DFT results

alpha-BeCl₂; r2SCAN+rVV10; ratio of bulk to shear moduli (K/G): 1.65; longitudinal acoustic velocity: 3.47 km/s; shear-wave speed c_s: 2.01 km/s; average speed of sound: 2.23 km/s; Debye temp.: 238 K; κ_L,min: 0.54 W m⁻¹ K⁻¹
Nb₁₄MoAl [P4/mmm, no. 123]; r2SCAN; density of states at the Fermi level: 1.11 per eV per atom
RbAg₂BrCl₂ [P2₁/m, no. 11]; HSE06; calculated lowest direct bandgap: 3.19 eV; calculated energy gap including spin-orbit interaction: 3.16 eV
FeF3 [C2/m]; r2SCAN+U+rVV10; total magnetic moment per atom: 0.00 Bohr magnetons per atom
Mg₆PtCu₅ [Cmmm, no. 65]; r2SCAN; bulk modulus: 84 GPa
ScAl₂ [Cmmm, no. 65]; r2SCAN; CIELAB lightness: 80; CIE a*: 3; b*: 2; C*_ab: 3
YMgSi₂ [Pnma, no. 62]; r2SCAN; density of states at the Fermi level: 0.26 per eV per atom
AcMg₂Ag [Cmcm, no. 63]; r2SCAN; unscreened Drude plasma energy: 3.69 eV; smallest eigenvalue of the unscreened plasma frequency tensor: 3.27 eV; energy of the lowest plasmon mode: 10.76 eV; plasmonic figure of merit −ε′/ε″ at 633 nm: 0.56; solar absorptivity of the opaque material: 33 %; visible transmittance T_vis at a film thickness of 10 nm: 23 %
Zr₂Cu₅Zn₁₂ [R-3m, no. 166]; r2SCAN; imaginary part of the interband dielectric function at 0.5 eV: 134; imaginary part of the interband dielectric function at 0.75 eV: 73; imaginary part of the interband dielectric function at 1 eV: 45; imaginary part of the interband dielectric function at 1.25 eV: 29; imaginary part of the interband dielectric function at 1.5 eV: 20; imaginary part of the interband dielectric function at 2 eV: 15
ZrNb₂Mo₂ [Cmcm, no. 63]; r2SCAN; spectral width of the indefinite-permittivity range: 0.00 eV; mean imaginary part of the interband dielectric function from 800 to 2500 nm: 41
Cu₂GeTe₃ [P1, no. 1]; r2SCAN+rVV10; ρλ product along the least favorable axis: 128 ×10⁻¹⁶ Ω m²
Ba₃AsBr₂ [Immm, no. 71]; r2SCAN+rVV10; absorption cross section per particle volume (C_abs/V) for a small sphere immersed in water, 400 to 700 nm: 11 μm²/μm³; absorption cross section per particle volume (C_abs/V) for a small sphere immersed in water, 700 to 1350 nm: 23 μm²/μm³
La₂Ag₄InAl₃ [P-4m2, no. 115]; r2SCAN; unscreened Drude plasma energy: 4.80 eV; smallest eigenvalue of the unscreened plasma frequency tensor: 4.36 eV; energy of the lowest plasmon mode: 11.40 eV; plasmonic figure of merit −ε′/ε″ at 633 nm: 0.38; solar absorptivity of the opaque material: 38 %; visible transmittance T_vis at a film thickness of 10 nm: 33 %
CsTa₂(P₃O₁₀)(PO₄)₂ [P-1, no. 2]; r2SCAN; electron effective mass m*: 2.10 m_0
Y₂TiPd₉ [P4/mmm, no. 123]; r2SCAN; average volume of yttrium atoms by Bader partitioning: 13.1 Å³; average volume of titanium atoms by Bader partitioning: 9.8 Å³; average volume of palladium atoms by Bader partitioning: 17.8 Å³
LaPtGa₂ [Cmcm, no. 63]; r2SCAN; CIELAB lightness: 73; CIE a*: 0.00; b*: -2; C*_ab: 2
HfCo₃B [Pm-3m, no. 221]; r2SCAN; real part ε_1 of the complex permittivity for 633 nm light: 8.7; imaginary relative permittivity (2nk) at 633 nm: 20
CuAu2InO6 [C2/c]; r2SCAN+rVV10; ratio of bulk to shear moduli (K/G): 3.00; longitudinal acoustic velocity: 3.82 km/s; shear-wave speed c_s: 1.83 km/s; average speed of sound: 2.06 km/s; Debye temp.: 263 K; κ_L,min: 0.77 W m⁻¹ K⁻¹
La3Mg7In4 [C2/m]; r2SCAN; La 5d orbital occupancy per atom: 2.4; La 5d-band center vs. E_F (occupied states): -1.53 eV; La 4f orbital occupancy per atom: 0.1; La 4f-band center vs. E_F (occupied states): -1.03 eV; In 5s orbital occupancy per atom: 1.4; In 5s-band center vs. E_F (occupied states): -5.66 eV
K2Co3ScF12 [C2/m]; r2SCAN+U; electron mass parallel to the a-axis: 12 m_0; conduction-band effective mass along b: 34 m_0
CuMgZn2S4 [I-42m]; r2SCAN; Mg NQCC (absolute value): 0.868 MHz; Mg NQR frequency ν_NQR (highest line): 0.260 MHz; V_zz at the Zn nucleus: 0.21 ×10²¹ V/m²; Zn-site field-gradient asymmetry parameter: 0.00; Zn NQCC (absolute value): 0.628 MHz; Zn NQR frequency ν_NQR (highest line): 0.188 MHz
C₁₆H₁₄CdN₆ [P2₁/c, no. 14]; r2SCAN+rVV10 shifted to the HSE06 gap; lowest photon energy with direct absorption coefficient α_dir ≥ 1 μm⁻¹: 2.92 eV; calculated absorption onset relative to the band gap: 0.02 eV; lowest photon energy with direct absorption coefficient α_dir ≥ 10 μm⁻¹: 4.63 eV; direct absorption coefficient at 589 nm: 0.00 per μm; ideal solar cell efficiency for a 0.5 μm thick absorber with direct absorption only: 3.8 %
La₂Ir₂Zn₃ [C2/m, no. 12]; r2SCAN; imaginary part of the interband dielectric function at 3 eV: 14; imaginary part of the interband dielectric function at 5 eV: 8.3
MgTaV₂O₆ [P1, no. 1]; r2SCAN+U; 45 component of the elastic stiffness tensor in Voigt notation: -2.4 GPa; 46 component of the elastic stiffness tensor in Voigt notation: -5.3 GPa; 56 component of the elastic stiffness tensor in Voigt notation: 0.6 GPa